Simulation summary

According to r2SCAN meta-GGA, CaPd5Bi2 (No. 71) has an E_f of -0.41 eV/atom.